Simulation summary

1. BiBaO<sub>2</sub>Cl in Cmcm: hybrid DFT (HSE06) total magnetic moment per atom 0.00 μB per atom
2. UNi2 in P63/mmc: DFT (PBE) total magnetic moment per atom 0.49 μB per atom [expt.: saturation moment per atom 0.04 μB]